Computed values

crystal	case	functional	remark	elastic constant C44 [GPa]	elastic constant C55 [GPa]	elastic constant C66 [GPa]
polar orthorhombic (Pca21) ZrO2 with Si on 6.25% of the cation sites	stress-free, one quasi-random Zr30Si2O64 cell, single domain, axis 1 the long one and 3 along the polarization as counted from fluorite	HSE06	not checked against measurements; the polar phase is strongly distorted	78	5	80